Simulation summary

Task: estimate the r2SCAN result for GaAs (F-43m) with Mg on 3.7% of the Ga sites (8.1×10²⁰ cm⁻³) (periodic array of neutral dopants, at the undoped r2SCAN lattice, no spin-orbit coupling) (remark: not checked against measurements).
Answer: shift of the valence band edge on doping (aligned at the host's cores) 0.068 eV, spectral weight kept by the valence band edge 96 %, share of the valence band edge on Mg 0.6 %, shift of the conduction band edge on doping (aligned at the host's cores) 0.070 eV, spectral weight kept by the conduction band edge 93 % and share of the conduction band edge on Mg 0.1 %

Q: What does LAK with a full core hole on r2SCAN geometries give for a random O atom in amorphous In-Ga-Zn oxide (In:Ga:Zn = 10:1:1) (defect-free) (remark: such values missed their lab check; a learned potential made the glass)?
A: The scatter (1σ) of the centroid of the O K-edge absorption (over 32 sites) is 0.28 eV, the centroid of the O K-edge absorption (over 528 to 548 eV, with 1 eV broadening, calibrated to ZnO's measured peak, mean over the 3 sites where it's bonded to 2 In and 1 Ga) is 538.26 eV, the centroid of the O K-edge absorption (over 528 to 548 eV, with 1 eV broadening, calibrated to ZnO's measured peak, mean over the 9 sites where it's bonded to 3 In) is 538.17 eV, the centroid of the O K-edge absorption (over 528 to 548 eV, with 1 eV broadening, calibrated to ZnO's measured peak, mean over the 5 sites where it's bonded to 3 In and 1 Ga) is 538.48 eV, the centroid of the O K-edge absorption (over 528 to 548 eV, with 1 eV broadening, calibrated to ZnO's measured peak, mean over the 4 sites where it's bonded to 3 In and 1 Zn) is 538.21 eV and the centroid of the O K-edge absorption (over 528 to 548 eV, with 1 eV broadening, calibrated to ZnO's measured peak, mean over the 8 sites where it's bonded to 4 In) is 538.26 eV.

Task: estimate the r2SCAN+rVV10 result for one Ti atom on free-standing monolayer h-BN with a single B vacancy, at 6% biaxial tension (remark: this method missed its lab check).
Answer: binding energy (at its deepest site, against the free atom, positive if bound) 12.01 eV, energy relative to the free atom (at the transition state for passing through) -11.78 eV, energy relative to bulk Ti (at its deepest site) -7.13 eV and energy relative to bulk Ti (at the transition state for passing through) -6.91 eV

Task: estimate the transition-state theory on RPBE with r2SCAN+rVV10's prefactor result for a single Ru adatom on Ti-substituted Mo(110) (Ti in 1/4 of the top layer) (remark: not checked against measurements; the added element's arrangement is assumed).
Answer: rate per path of hopping in the easiest direction (25 °C) 0.063 s⁻¹, rate per path of hopping in the easiest direction (100 °C) 32 s⁻¹, rate per path of hopping in the easiest direction (250 °C) 40000 s⁻¹ and rate per path of hopping in the easiest direction (400 °C) 2.1e+06 s⁻¹

Q: What does r2SCAN give for an In atom (bonded to 6 O at 2.07 to 2.40 Å) in amorphous In-Ga-Zn-O (In:Ga:Zn = 2:1:1) (undefected host, quenched structure no. 1) (remark: such values missed their lab check, which had only other elements; a learned potential made the glass)?
A: The quadrupole coupling C_Q of ¹¹⁵In is 262 MHz and the field-gradient asymmetry η is 0.77.

Task: estimate the HSE06 result for a vacancy of Se beside a vacancy of Se in free-standing monolayer PdSe2 (pentagonal).
Answer: most stable charge with Fermi level in mid gap 0.00 e, highest stable charge 1 e and lowest stable charge -1 e

Task: estimate the ωB97M(2)//PBE0-D3(BJ) result for the gas-phase reaction Al(CH3CH2CH2CH2)(CH3)2 → Al(CH3CH2CH2CH2)(CH3) + CH3 (remark: not checked against measurements).
Answer: reaction enthalpy at 298 K 353.8 kJ/mol

Q: What does PBEsol on rescaled r2SCAN geometries give for a freestanding [10-10]-oriented nanowire, 0.63 nm in diameter, of MoP (space group P-6m2, #187) (12 atoms/cell, cell formula Mo6P6, 300 K, I ∥ wire axis) (remark: not checked against measurements; partly reconstructed from the ideal cut)?
A: The ballistic conductance (Fermi level shifted by -0.2 eV) is 1.99 G₀, the ballistic conductance (Fermi level shifted by -0.1 eV) is 2.00 G₀, the ballistic conductance (Fermi level shifted by +0.1 eV) is 1.49 G₀ and the ballistic conductance (Fermi level shifted by +0.2 eV) is 0.924 G₀.

Task: estimate the transition-state theory on r2SCAN+rVV10 result for tricarbonyl(cycloheptatriene)molybdenum adsorbed on a full inhibitor layer of trimethoxy(propyl)silane (bound by Si(nPr)(OMe)3 → SiC5H13O2* + CH2O* + ½ H2; 2.0 per nm²), less one molecule per cell, on clean (110) surface of tungsten (supercell area of 1.48 nm²) (remark: not checked against measurements; the adsorbed molecule has taken so much charge that it has all but reacted; the reference layer relaxed to a lower form; with estimated vibrations).
Answer: Arrhenius activation energy of molecular desorption (250 °C) 5.88 eV, log10 of the prefactor of molecular desorption in s⁻¹ (250 °C) 21.6, log10 of the rate constant of molecular desorption in s⁻¹ (150 °C) -48.4, log10 of the rate constant of molecular desorption in s⁻¹ (250 °C) -35.0 and log10 of the rate constant of molecular desorption in s⁻¹ (350 °C) -25.9

Q: What does DD-PBE0 on HSE06 geometries give for the Ti(C) defect in diamond (C) (charge -1, spin 1/2, about D2d symmetry, nucleus: Ti with 12 C at 1.85 to 2.58 Å, part of the defect and with the most spin) (remark: transition-metal guests' couplings missed their lab check; much of the isotropic part may be the PAW potential's error; the orbital term is left out, and may be large)?
A: The isotropic ⁴⁷Ti hyperfine coupling a is 19.5 MHz.

Task: estimate the r2SCAN result for wurtzite GaN ((0001) film at 0% biaxial strain) (remark: not checked against measurements).
Answer: electromechanical coupling kt² 1.4 %

Q: What does optB88-vdW//r2SCAN+rVV10 give for the reaction Ru(dmbd)(CO)3 → Ru(dmbd)(CO)2* + CO* (Ru(dmbd)(CO)3 = tricarbonyl(2,3-dimethylbutadiene)ruthenium) at a full inhibitor layer of ethanol (bound by EtOH → C2H5O* + ½ H2; 6.7 per nm²), less one molecule per cell, on bare (100) face of TiN (supercell area of 1.78 nm²) (remark: not checked against measurements)?
A: The transition-state energy (relative to the separated reactants) is 1.17 eV, the shift of the transition-state energy by the inhibitor (inhibited less uninhibited surface, each at its best site) is 2.01 eV and the reaction energy (from the separated reactants to the adsorbed products) is 0.15 eV.

Q: What does HSE06 give for magnesium diffusing interstitially in diamond-cubic Ge (path: the lowest for long-range travel, charge +2) (remark: the same calculation in r2SCAN missed its lab check)?
A: The migration volume (positive if pressure raises the barrier) is 5.3 Å³, the slope of the migration barrier with tensile biaxial strain in the (001) plane is -31 meV/%, the slope of the migration barrier with tensile strain under uniaxial stress along [110] (minimum over orientations) is -32 meV/% and the slope of the migration barrier with tensile strain under uniaxial stress along [110] (maximum over orientations) is 2 meV/%.

Task: estimate the transition-state theory on rev-vdW-DF2//r2SCAN+rVV10 result for tetrakis(dimethylamido)hafnium adsorbed on a full inhibitor layer of pyrrole (bound by pyrrole → C4H4N* + ½ H2; 4.0 per nm²) on bare Cu(111) (1.48 nm² cell, gas at 10 Pa) (remark: not checked against measurements; with estimated vibrations).
Answer: log10 of the equilibrium fractional coverage by the intact molecule, ignoring reactions (250 °C) -8.9

Task: estimate the PBE0-D3(BJ)/SMD//B3LYP-D4 result for the aqueous reaction between HF and Si(OH)F2-H that breaks the Si–H bond (3 additional explicit H₂O, etchant at 1 mol L⁻¹, associative reaction path) (remark: this method missed its lab check; the change with temperature is unreliable).
Answer: log10 of the Eyring rate per bond in s⁻¹ (80 °C, 1 mol/L of etchant) 3.1

Q: What does RPBE//rev-vdW-DF2 give for adsorbed CH3Cl on the Ru/Si-terminated (110) surface of CsCl-type RuSi (remark: the same calculation in rev-vdW-DF2 missed its lab check)?
A: The adsorption energy (negative if bound) is 0.13 eV and the formation energy (against CH4(g), HCl(g) and H2(g)) is 1.07 eV.

Task: estimate the r2SCAN+rVV10 result for monoclinic P21/c Hf0.5Zr0.5O2 with 3.12% cation-site Be doping and 1.56% of O sites vacant for charge compensation (+2% biaxial strain relative to the polar phase's (001) plane, lowest-energy orientation for this phase, one Zr16Hf15BeO63 SQS cell).
Answer: effective coordination number of O 3.3 and mean bond length of O 2.102 Å

Task: estimate the rev-vdW-DF2 with HSE06 band edges result for the Hf(Zr) defect in m-ZrO2 (each chemical potential set to the energy per atom of the pure element) (remark: not checked against measurements).
Answer: formation energy with Fermi level in mid gap -0.11 eV and most stable charge with Fermi level in mid gap 0.00 e

Q: What does r2SCAN-D4//ωB97X-D3(BJ) give for gaseous ZrCl(OMe) (name: chloro(methoxo)zirconium) (remark: not checked against measurements; a ground state's spin is unsure; not a one-electron transition, so may not be a spectrum's first strong band)?
A: The vertical ionization energy is 6.84 eV.

Q: What does r2SCAN+rVV10 give for one H2 molecule in a-Si4O5N2 (closest guest–host pair H···O at 2.31 Å, in one cell's bottleneck, bounded by a ring of 6 Si, 3 N and 3 O and centred 2.02 Å from the nearest atom of the glass without the guest) (remark: a learned potential made the glass)?
A: The length of the hop over the barrier is 3.9 Å, the largest net move of an atom of the glass in the hop over the barrier is 0.3 Å, the barrier of that single hop from its shallower side (at coarser settings) is 0.14 eV and the barrier of that single hop from its deeper side (at coarser settings) is 0.51 eV.

Task: estimate the RPBE//rev-vdW-DF2 result for the reaction SiFI3* → SiI3* + F* on Co/Si-terminated CoSi(100) (remark: not checked against measurements).
Answer: reaction energy (each species adsorbed separately) -0.04 eV

Q: What does ωB97M-V//PBE0-D3(BJ) give for the gas-phase reaction MoOCl4 + SiH4 → Mo(O)HCl3 + SiH3Cl (remark: not checked against measurements)?
A: The activation enthalpy at 298 K (one step, from separated reactants) is 77.0 kJ/mol, the Gibbs energy of activation at 298 K and 1 bar (one step, from separated reactants) is 118 kJ/mol, the Gibbs energy of activation at 500 K and 1 bar (one step, from separated reactants) is 146 kJ/mol and the Gibbs energy of activation at 700 K and 1 bar (one step, from separated reactants) is 175 kJ/mol.

Task: estimate the r2SCAN+rVV10 result for the reaction Si (adatom) + In (top layer) → Si (top layer) + In (adatom) (an adatom's exchange into the top layer) on InN(10-10) clean surface (surface supercell of 1.61 nm²) (remark: a carrier lies partly on the slab's underside; its electronic state is in doubt).
Answer: zero-point correction to the activation barrier (from an intermediate) -0.03 eV

Task: estimate the PBE0-D3(BJ)/SMD//B3LYP-D4 with no outer waters result for the aqueous conversion of [Zn(C2H4NO2)(H2O)4]⁺ (octahedral, singlet, ligand bound by 1 amine N and 1 carboxyl O) to [Zn(C2H4NO2)(H2O)3]⁺ (trigonal bipyramidal, singlet, ligand bound by 1 amine N and 1 carboxyl O) (balanced by liquid water; ligand, in any protonation state: glycinate) (remark: not checked against measurements).
Answer: standard Gibbs energy change at 25 °C 1.2 kJ/mol